| compound | space group | case | method | remark | result |
|---|---|---|---|---|---|
| Cd2Al | Immm, No. 71 | - | SevenNet-l3i5 (machine-learned potential) | doubtful: it relaxed to a cell whose proportions differ from the given one's by over 8% | energy of formation 0.10 eV/atom |
| CaGdPTe | R3m, No. 160 | - | AM05+U | - | largest spin moment on one atom 6.901 μB |
| YNi4B | P6/mmm, No. 191 | +0.5% biaxial strain in the (0001) plane | SCAN | - | density of states within about 0.4 eV of the Fermi level 0.581 states/eV per atom |
| Pb2Si6C7Ge | R3m, No. 160 | on the lattice of Sn2Si6C7Ge | r²SCAN | - | mean distance to the nearest neighbour 1.948 Å; mean distance from the Pb site to its 4 nearest neighbours 2.158 Å |
| Ag3PtGa3Ge2 | P-62m, No. 189 | - | LDA | doubtful: it includes the strain energy of another functional's geometry | energy of formation 0.00 eV/atom |
| Cu2MnTiS4 | Fmm2 | on the lattice of Cu2MnZrS4 | r²SCAN | - | mean electron mass 0.83 m_e |
| Mg6Ir2Ag | P-3m1, No. 164 | - | r²SCAN | - | volume 17.0 Å³/atom |
| WCd6 | Fm-3m, No. 225 | - | PET-OMAD-S (machine-learned potential) | - | bulk modulus 86 GPa |